First-principles data

| Crystal | Space group | Case | Theory | Remark | Result |
|---|---|---|---|---|---|
| orthorhombic In1 Sb1 Se3 | Cmc2_1 | - | r²SCAN and r²SCAN+rVV10 | signs depend on the cell's orientation | electrons' part of the Pockels coefficient (r33) -2.39 pm/V; electrons' part of the Pockels coefficient (r51) 2.06 pm/V; electrons' part of the Pockels coefficient (r13) 1.83 pm/V; electrons' part of the Pockels coefficient (r23) -0.46 pm/V; electrons' part of the Pockels coefficient (r42) -0.35 pm/V |
| orthorhombic Cs1 Nd1 Te3 Zn1 | Cmcm | at 300 K | r²SCAN+rVV10 | - | lattice thermal conductivity (a) 1.5 W/(m K); lattice thermal conductivity (b) 0.40 W/(m K); lattice thermal conductivity (c) 0.88 W/(m K) |
| Na3OCl | Pm-3m | electrons | HSE06+SOC | - | Seebeck coefficient at 900 K (doping 1e+18 per cm³) -514 μV/K; Seebeck coefficient at 900 K (doping 1e+19 per cm³) -318 μV/K; Seebeck coefficient at 900 K (doping 1e+20 per cm³) -140 μV/K |
| rhombohedral B4 Ga3 La1 O12 | R32 | at 300 K | DFT (r2SCAN) | - | frequency below which heat is carried in 100 nm grains (50%) 94 cm-1; frequency below which heat is carried in 100 nm grains (90%) 221 cm-1 |